First-principles data

When rhombohedral AlIn4P5 [R3m] (uniaxially strained by -2% along [0001]) is calculated with DFT (PBEsol), the mh* (harmonic average over directions) is 0.186 m0, the elastic strain energy is 3.514 meV/atom and the tension-positive uniaxial stress is -2.276 GPa. We ran DFT (r2SCAN) on Al3As2Sb [P3m1] (-1% biaxial strain in the (0001) plane) and found that its mh* (harmonic average over directions) is 0.298 m0, its elastic strain energy is 2.449 meV/atom and its mean biaxial stress (tension positive) is -1.587 GPa. When In4Ga4SSe7 [P3m1] (at 4 GPa) is calculated with PBE+D3(BJ), the mh* (harmonic average over directions) is 0.184 m0. When trigonal Ga3InTeSe3 [P3m1] is calculated with r2SCAN+D3(BJ)-ATM, the mh* (harmonic average over directions) is 0.267 m0, the polycrystalline shear modulus in the Voigt-Reuss-Hill approximation is 16.53 GPa, the Young's modulus (Voigt–Reuss–Hill average) is 41.12 GPa, the elastic modulus C11 is 85.22 GPa and the elastic modulus C12 is 23.44 GPa. When tetragonal Pb2SiO4 [I4/mmm] is calculated with DFT (r2SCAN), the mh* (harmonic average over directions) is 0.866 m0. We ran DFT (PBE) on orthorhombic CoMgO2 [Pmn21] (remark: not the ground state; doubtful) and found that its mh* (harmonic average over directions) is 3.159 m0. When B4SbAs2P [P-42m] is calculated with DFT-LDA, the mh* (harmonic average over directions) is 0.254 m0. We ran DFT (r2SCAN) on monoclinic InScYN3 [Cm] and found that its mh* (harmonic average over directions) is 0.483 m0. When monoclinic ZnSiO3 [Cm] is calculated with PBE+D4 (remark: doubtful), the mh* (harmonic average over directions) is 1.463 m0. We ran DFT (PBEsol) on monoclinic Zn2HgCdS4 [Cm] ((100) plane strained biaxially by -3%, remaining dimensions unchanged) and found that its mh* (harmonic average over directions) is 0.288 m0 and its mean biaxial stress (tension positive) is -4.994 GPa. We ran DFT (PBE) on Ga3AlP4 [Pmm2] (-1% uniaxial strain along [001]) and found that its mh* (harmonic average over directions) is 0.242 m0, its elastic strain energy is 0.655 meV/atom and its tension-positive uniaxial stress is -0.924 GPa. We ran DFT (PBE) on monoclinic HfSiC2 [Cm] and found that its mh* (harmonic average over directions) is 1.099 m0.